Q: What does optB88-vdW on rev-vdW-DF2 geometries give for an ordered monolayer of the alcohol C18H38O (R-OH → RO* + H*, R = octadecyl, H* on a surface anion) on (001) face of bare monoclinic HfO2 (remark: this kind of calculation missed its lab check)?
A: The grafting density that minimizes the energy per molecule (candidates 2.53 and 3.79) is 2.53 molecules/nm².

Task: estimate the rev-vdW-DF2 result for BCl/Mo(110) (remark: this method missed its lab check).
Answer: formation energy referenced to gas-phase BH3, HCl and H2 -2.41 eV

Task: estimate the r2SCAN+rVV10 result for (3-aminopropyl)triethoxysilane adsorbed on TiN(111), with a full layer of O in the places of the next N, and H on one O in three (coverage 0.62 per nm², intact) (remark: not checked against measurements; an idealized termination; at best metastable, as a reacted form is lower in r2SCAN+rVV10).
Answer: Ead (negative values indicate attraction to the surface) -1.90 eV

Task: estimate the r2SCAN+rVV10 result for one Ar atom in hydrogenated amorphous silicon nitride (SiN:H) with 20% H (modelled as Si44N62H26) (at one cell's lowest site, centred 2.19 Å from the nearest atom of the undisturbed glass, closest contact Ar to H 2.46 Å, at rest) (remark: the glass is a bond-switching model).
Answer: QTAIM charge of Ar -0.02 e, largest shift in position of a host atom 0.29 Å and glass strain energy 0.11 eV

Q: What does RPBE ΔSCF on r2SCAN+rVV10 geometries give for a Sn atom (bonded to Ni of the surface) of intact adsorbed SnCl4 on bare NiAl(110) (coverage 1.08 per nm²) (remark: its lab check passed, but had no case like this; partly dissociated, with a bond stretched by over 18%; its calibration, in a metal, may not carry over; at best metastable, as a reacted form is lower)?
A: The Sn 3d5/2 BE (vs. EF, one-point calibration to experiment) is 485.59 eV.

Q: What does binary-encounter-Bethe (BEB) theory on Hartree-Fock orbitals with an ωB97M-V threshold give for gaseous PbMe2 (name: dimethyllead) (remark: not checked against measurements; too low, as an outer core shell is left out)?
A: The total EI cross section (50 eV) is 10.8 Å², the total EI cross section (70 eV) is 10.9 Å², the total EI cross section (100 eV) is 10.1 Å², the total EI cross section (200 eV) is 7.58 Å², the total EI cross section (500 eV) is 4.24 Å² and the total EI cross section (1000 eV) is 2.52 Å².

Q: What does LAK on r2SCAN geometries give for a Ga atom (bonded to 4 O and 1 H; to 4 O without the defect; 2.15 Å from the defect) at interstitial H (charge -1; as H on metal; nearest metals Ga at 1.6 Å, Ga at 2.2 Å, In at 2.2 Å, Ga at 2.8 Å and Zn at 3.0 Å) in amorphous InGaZnO4 (cooled at 270 K/ps) (remark: such values missed their lab check; a learned potential made the glass; usually not the lowest form at this charge)?
A: The ⁷¹Ga quadrupolar coupling constant C_Q is -8.3 MHz.

Task: estimate the transition-state theory on optB88-vdW//r2SCAN+rVV10 (no better than guessing on published processes) result for the initial uptake of (2,4-dimethylpentadienyl)(ethylcyclopentadienyl)ruthenium after the inhibitor pyridine (100 Pa; a layer with a one-molecule gap in each cell wherever it stays) on clean TiN(100) vs. amorphous Si3N4 (4.3 NH2/nm², 4.3 NH/nm²) (precursor pressure of 10 Pa) (remark: r2SCAN+rVV10 missed its lab check on sticking probabilities; first steps on ideal surfaces, not a film's selectivity; one patch of a glass that a learned potential made; the limits are for a further step that takes 1 s or no time; the slab has a lower form; this approach missed its lab check on selectivity; uptake on Si3N4 may be too low; uptake on TiN(100) may be too low).
Answer: lower limit of lg(r_TiN(100)/r_Si3N4) at 150 °C -63.0 and upper bound of the log10 uptake-rate ratio of TiN(100) to Si3N4 at 150 °C -55.0

Q: What does r2SCAN-D4/SMD//B3LYP-D4 with no outer waters give for the aqueous conversion of [Ru(C3H2O4)(H2O)4] (octahedral, singlet, ligand bound by 2 carboxyl O) to [Ru(C3H2O4)(H2O)5] (octahedral, singlet, ligand bound by 1 carboxyl O) (balanced by liquid water; ligand, in any protonation state: malonate) (remark: not checked against measurements)?
A: The standard Gibbs energy change (ΔG°, 25 °C) is 15.8 kJ/mol.

Q: What does ωB97M-V//r2SCAN+rVV10 give for the reaction Hf(OCH3)2* + 2 F* → Hf vacancy + HfF2(OCH3)2(g) at a top Hf atom (originally bonded to 6 F) on HfF4(100) (1.52 nm² cell) (remark: not checked against measurements; a state may be metastable)?
A: The desorption energy of the volatile etch product is 4.29 eV.

Q: What does scalar-relativistic r2SCAN give for an isolated neutral P–Fe atom pair (lowest state found, V(r)/(Z_1Z_2e²/4πε_0r)) (remark: not checked against measurements)?
A: The Coulomb screening function at an internuclear distance of 1.1 Å is 0.00674, the Coulomb screening function at an internuclear distance of 1.2 Å is 0.00451, the Coulomb screening function at an internuclear distance of 1.3 Å is 0.00287, the Coulomb screening function at an internuclear distance of 1.4 Å is 0.00165, the Coulomb screening function at an internuclear distance of 1.5 Å is 0.000775 and the Coulomb screening function at an internuclear distance of 1.6 Å is 0.000167.

Task: estimate the rev-vdW-DF2 with HSE06 band edges result for aluminum-site germanium in yttrium aluminum garnet (Y3Al5O12) (substitutional on Wyckoff site 24d with 4 oxygen atoms around it at a mean 1.77 Å, each species in equilibrium with its pure element) (remark: not checked against measurements).
Answer: formation energy with the Fermi level at midgap 3.67 eV and ground-state defect charge for EF − EV = Eg/2 1 e

Q: What does LAK on r2SCAN geometries give for an O atom (bonded to 4 In; 2.53 Å from the defect) at interstitial H (charge -1; as H on metal; nearest metals In at 1.9 Å, In at 2.0 Å, In at 3.2 Å, In at 3.4 Å and In at 3.5 Å) in amorphous In-Ga oxide (In:Ga = 3:1) (remark: such values missed their lab check; a learned potential made the glass; usually not the lowest form at this charge)?
A: The ¹⁷O NMR quadrupolar coupling parameter C_Q is -2.45 MHz.

Q: What does harmonic transition-state theory on RPBE//rev-vdW-DF2 give for loss of one H from SiH3OC(CH3)(CHC(CH3)(O))* to form SiH2OC(CH3)(CHC(CH3)(O))* and H* on rhodium (211) (remark: it probably has a faster way to split; the saddle is mainly another motion than the bond's breaking)?
A: The log10 of the reverse rate constant in s⁻¹ at 300 °C, per site at unit coverages is -2.5 and the log10 of the reaction probability per incident gas molecule at 300 °C is -1.7.

Task: estimate the transition-state theory on PBE0-D3(BJ) result for the gas-phase reaction GeMe3(NHtBu) → GeMe3(NH2) + Me2C=CH2 (remark: not checked against measurements).
Answer: log10 of the high-pressure-limit rate constant in s⁻¹ at 200 °C -16.3, log10 of the high-pressure-limit rate constant in s⁻¹ at 300 °C -11.1 and log10 of the high-pressure-limit rate constant in s⁻¹ at 400 °C -7.5

Task: estimate the DFT-r2SCAN result for carbon-site beryllium in 4H-SiC (#186) (quasi-cubic C site, spin moment 2 μB in charge state 0 and 1 μB in charge state -1) (remark: the same atoms are lower as another defect; the spin is unsure; this method missed its lab check).
Answer: (-/0) charge transition level above the VBM 1.31 eV and (-/0) charge transition level below the CBM 1.29 eV
As measured, SiC (phase not stated) has a defect level above the valence band of 0.42 eV (for Be, acceptor, simplified-model analysis, Hall measurements) and a defect level above the valence band of 0.42 eV (for Be, acceptor, first of two levels, simplified model analysis, Hall measurements).

Task: estimate the transition-state theory on rev-vdW-DF2//r2SCAN+rVV10 (no better than guessing on published processes) result for the initial uptake of HfCl4 after the inhibitor trimethoxy(propyl)silane (100 Pa; a layer with a one-molecule gap in each cell wherever it stays) on clean (001) surface of C54-phase TiSi2 compared with an amorphous SiO2 surface bearing 4.1 OH/nm² (precursor pressure of 10 Pa) (remark: this method missed its lab check on sticking probabilities; first steps on ideal surfaces, not a film's selectivity; one patch of a glass that a learned potential made; the slab has a lower form; this approach missed its lab check on selectivity; uptake on TiSi2(001) is rough).
Answer: log₁₀(r(TiSi2(001))/r(SiO2)), T = 150 °C 0.1, log₁₀(r(TiSi2(001))/r(SiO2)), T = 250 °C 0.4 and log₁₀(r(TiSi2(001))/r(SiO2)), T = 350 °C 1.0

Task: estimate the r2SCAN ΔSCF on r2SCAN+rVV10 geometries result for a surface O atom (bonded to Si, and to Si of the adsorbate; 0.4 Å below the adsorbate-free surface's top heavy atom) beside the adsorbed product of the step O-H* + SiPh(OMe)3 → O-Si(OMe)3* + C6H6 on non-crystalline SiO2 carrying 4.1 OH per nm² of surface (θ = 0.69 nm⁻²) (remark: its lab check passed, but had no case like this; one small patch, and a learned potential made the glass; the surface is metastable, as it has a lower form; the product may have lower forms).
Answer: O 1s binding energy (referenced to the vacuum level of the adsorbate-free surface, calibrated to one measured line) 538.18 eV, binding energy offset of the oxygen 1s photoemission peak from the substrate's own peak -0.03 eV, initial-state term of ΔEB(O 1s) relative to the substrate line -0.17 eV and final-state (screening) contribution to the O 1s binding energy shift from the substrate line 0.14 eV

Q: What does DFT (LDA) give for P42/nmc tetragonal Hf0.5Zr0.5O2, Cd on 6.25% of cation sites, compensating O vacancies on 3.12% of O sites (σ = 0, single SQS configuration, Hf15Zr15Cd2O62) (remark: not checked against measurements; the tetragonal cell is distorted, and is tetragonal only on average)?
A: The calculated band gap (counting any defect levels) is 3.60 eV.

Task: estimate the DFT-HSE06 result for one added water molecule (whole or as two hydroxyls) in amorphous In-Zn oxide (In:Zn = 5:1) (Fermi level at the conduction band minimum, against water vapour) (remark: a learned potential made the glass; not checked against measurements, and a related check on crystals missed; without dispersion).
Answer: standard deviation over sites beside voids of the formation energy (charge 0, as two hydroxyls) 0.29 eV and standard deviation over sites beside voids of the formation energy (charge 0, as a whole molecule) 0.43 eV

Q: What does PBE0-D3(BJ) give for the gas-phase reaction Ta(NEt)(NH2)3 → Ta(NEt)(NH2)2 + NH2 (remark: not checked against measurements)?
A: The bond dissociation enthalpy (BDE) at 298 K is 416.6 kJ/mol and the entropy change of the reaction at 298 K and 1 bar is 159 J/(mol K).

Task: estimate the ωB97X-D3(BJ) result for gaseous GeOF (name: fluorooxogermanium).
Answer: Ge partial atomic charge (Hirshfeld) 0.55 e, O partial atomic charge (Hirshfeld) -0.32 e, F partial atomic charge (Hirshfeld) -0.23 e, Ge Hirshfeld spin population 0.37, O Hirshfeld spin population 0.55 and F Hirshfeld spin population 0.09

Task: estimate the DFT-r2SCAN result for wurtzite AlN alloyed with La at 8.33% of cation sites, with La filling contiguous (0001) planes in turn (no applied stress or strain, Al44La4N48 cell, mono-domain) (remark: not checked against measurements).
Answer: elastic stiffness coefficient c11 (Voigt notation) 337 GPa, elastic stiffness coefficient c12 (Voigt notation) 127 GPa, elastic stiffness coefficient c13 (Voigt notation) 106 GPa, elastic stiffness coefficient c33 (Voigt notation) 324 GPa and elastic stiffness coefficient c44 (Voigt notation) 86 GPa

Q: What does DFT-r2SCAN give for Ru substituting for Rh at the Σ5 (310)[001] symmetric tilt grain boundary in CsCl-type RhAl (substituting for Rh 2.1 Å from the boundary plane, one solute atom per 0.84 nm²) (remark: not checked against measurements)?
A: The bulk-to-segregation-site energy difference for the solute, substitutional in bulk RhAl as reference (negative = exothermic segregation) is 0.37 eV.